| Crystal | Space group | System | Functional | Remark | Result |
|---|---|---|---|---|---|
| Nb2O5 (diniobium pentoxide) | Cmmm | +1% uniaxial strain along [001] | PBE | - | directional harmonic mean hole mass ⟨1/mh*⟩⁻¹ 2.142 mₑ |
| ScInGa2O6 | Cm | - | WC | doubtful | directional harmonic mean hole mass ⟨1/mh*⟩⁻¹ 0.954 mₑ |
| Mg3Zn4S3Se4 | Imm2 | -1.5% biaxial strain in the (001) plane | vdW-DF-cx | - | directional harmonic mean hole mass ⟨1/mh*⟩⁻¹ 0.440 mₑ; E(ε) − E(0) 2.142 meV per atom; ⟨σ∥⟩ (tension positive) -0.957 GPa |
| cubic BaTiO3 | Pm-3m | - | r²SCAN | doubtful | directional harmonic mean hole mass ⟨1/mh*⟩⁻¹ 1.118 mₑ |